Within DFT (r2SCAN), substitutional iron on the cobalt site in CoCuO3 (space group R-3, rhombohedral) (site fraction 1/8) (remark: doubtful: the cells may be in different spin or electronic states, so their differences needn't come from the stated change) is found to have a net spin magnetic moment per cell of 17 μ_B.
Within HISS, barium holmium niobate (Ba2HoNbO6) (space group Fm-3m, cubic) is found to have a theoretical bandgap energy of 5.28 eV.
Within DFT (r2SCAN), LaCuIn (space group P31m, trigonal) is found to have a mean density of states in a window of roughly ±0.4 eV centred on EF of 0.603 states/eV per atom.
Ca2ZnO3 (space group Cmc21, orthorhombic) was studied in SevenNet-l3i5+D3(BJ) (machine-learned potential), where its average volume per atom equals 14.8 Å³/atom.
A neutral H interstitial in CaSc2In9 (space group P4/mmm) (24-atom cell, from the pure elements) was studied in hybrid DFT (HSE06) (remark: doubtful: it includes the strain energy of another functional's geometry), where its energy of formation equals 0.55 eV.
Within optB88-vdW, substitutional antimony on the tin site in Ag5InSn (space group P4/mmm, tetragonal) (site fraction 1/4) (remark: doubtful: it includes the strain energy of another functional's geometry) is found to have a substitution energy of -0.08 eV.
Substitutional molybdenum on the vanadium site (6-fold site) in NbV2 (space group P63/mmc, hexagonal) (x_Mo = 4.17%) was studied in LDA (VWN), where its mean density of states in a window of roughly ±0.4 eV centred on EF equals 1.006 states/eV per atom.
PtAgCuAl9 (space group P4mm, tetragonal) was studied in rev-vdW-DF2, where its mean density of states in a window of roughly ±0.4 eV centred on EF equals 0.293 states/eV per atom.
BaSn2O3 (space group C2/c, monoclinic) was studied in HISS+SOC, where its theoretical bandgap energy equals 1.94 eV.
Within DFT-PBEsol, BaGa4Al3 (space group P4/mmm, tetragonal) is found to have an elastic stiffness coefficient c33 of 128.1 GPa, an elastic stiffness coefficient c44 of 44.59 GPa and a ν (Hill average) of 0.246.
Substitutional phosphorus on the aluminum site (site 2 of 2) in strontium dialuminate (SrAl4O7) (space group C2/c, monoclinic) (site fraction 1/16) was studied in MACE-MPA-0 (machine-learned potential), where its substitution energy equals 4.92 eV.
Pb4SnTe5 (space group Immm, orthorhombic) was studied in SevenNet-l3i5 (machine-learned potential), where its shear modulus (VRH average) equals 21.71 GPa, its E_VRH equals 54.93 GPa, its ν (Hill average) equals 0.265, its speed of sound (longitudinal, polycrystalline) equals 3.001 km/s, its S-wave velocity of the polycrystalline material equals 1.697 km/s and its θD from elastic constants equals 171.9 K.
The (10-10) surface of Cd3S2Se (space group P63mc) (3.6 Å film) was studied in hybrid DFT (HSE06), where its surface energy σ equals 0.25 J m-2.
Within DFT-PBEsol, SmCsSe2 (space group R-3m, rhombohedral) is found to have an average volume per atom of 33.0 Å³/atom.
A (010)-oriented surface of CdZn4S3Te2 (space group Imm2, orthorhombic) (d_slab = 6.1 Å) was studied in r2SCAN+D3(BJ), where its theoretical smallest direct gap equals 1.240 eV.
Within DFT (r2SCAN), Sn substituting for Al (next to 3 As and 1 Sb) in In4Al3As4Sb3 (space group Cm) (1 in 9) is found to have a lattice constant a of 7.550 angstrom, a unit-cell parameter b of 4.359 angstrom, a cell length c of 24.97 angstrom and a change in average atomic volume of 1.315 %.